Simulation summary

CuAg4I4Br (space group I-4) by DD-r2SCANH with spin-orbit coupling → E_g^dir − E_g (DD-r2SCANH) 0.00 eV
Ga7Ca (space group Fm-3m), wavelength: 633, thickness: 10 by DFT-PBEsol → minimum plasma energy over polarizations 8.09 eV, reflectivity at 633 nm 88 %, LSPR quality factor −ε′/ε″ (λ = 633 nm) 1.93, L* value 95, red–green coordinate a* 0.00, colour coordinate b* 1
KOCN (space group R-3m) by DFT-r2SCAN → theoretical density 1.70 g/cm3, cohesive energy (E_coh) 5.09 eV/atom
GaLi3F6 (space group R3) by DFT-PBEsol → E_form -2.86 eV/atom
TeO2 (space group P21/c) by rev-vdW-DF2 → theoretical density 5.73 g/cm3, formation energy with respect to competing phases 7 meV/atom [expt.: TeO2 (phase not stated): density 5.91 g/cm³ (one of two forms listed, form not named)]
Os4RaSb12 (space group Im-3) by PBEsol, Reuss's bound at 300 K → Reuss-averaged bulk modulus at 300 K (PBEsol) 104.1 GPa
GaZnBS4 (space group I-4) by DFT-HSE06 → E_form -0.70 eV/atom
NiBaO2 (space group Cmcm), temperature: 300 by r2SCAN+rVV10 → maximum directional lattice thermal conductivity at 300 K from the Boltzmann transport equation with r2SCAN 13.11 W/(m·K), lattice thermal conductivity along the least conductive direction at 300 K (dispersion-corrected r2SCAN) 3.55 W/(m·K), lattice thermal conductivity anisotropy κ_max/κ_min at 300 K (dispersion-corrected r2SCAN) 3.7, κ_L (avg., isotopically pure, 300 K, r2SCAN-BTE) 7.22 W/(m·K), average phonon linewidth-to-frequency ratio at 300 K from the Boltzmann transport equation with r2SCAN 1.7 %, r2SCAN BTE mean free path Λ_50 at 50% thermal conductivity accumulation at 300 K 11.2 nm
CdSr2P2 (space group Pmmn) by DD-r2SCANH with spin-orbit coupling → theoretical band gap 1.60 eV
Cu3BaLi4 (space group P-62m) by DFT-r2SCAN → atomic volume 21.4 A^3/atom
RbBr3 (space group Cmcm) by DD-r2SCANH with spin-orbit coupling → theoretical band gap 3.95 eV
ZnMgGe (space group F-43m) by DFT-r2SCAN → r2SCAN electron-phonon resistivity at 300 K in the lowest-resistivity direction 20.05 uOhm cm, resistivity anisotropy ρ_max/ρ_min (r2SCAN) 1, phonon-limited resistivity at 77 K from the Ziman formula (r2SCAN) 3.34 uOhm cm, r2SCAN phonon-limited TCR at 300 K 0.36 % per K, τ_Drude (300 K, r2SCAN) 18.0 fs, intraband plasma energy at the r2SCAN level 3.68 eV
tetragonal double perovskite TaHoBa2O6 by DFT-r2SCAN → E_form -3.50 eV/atom
Rb2ZnTiO4 (space group C2221) by DFT-r2SCAN → magnetization M 0.00 Bohr magnetons per atom
Au3PtCa2Ba (space group Imm2) by DFT-r2SCAN → magnetization M 0.00 Bohr magnetons per atom
ordered PbHf0.5Ti0.5O3 (space group P4mm) by DFT-HSE06 → theoretical minimum direct band gap 3.90 eV